Computed values

Mn on Al sites at the (211) twin boundary in θ-CuAl₂, substituting for Al 0.7 Å from the boundary plane, one solute atom per 0.74 nm² / r2SCAN (remark: not checked against measurements) / bulk-to-segregation-site energy difference for the solute, substitutional in bulk CuAl₂ as reference (negative = exothermic segregation): -0.18 eV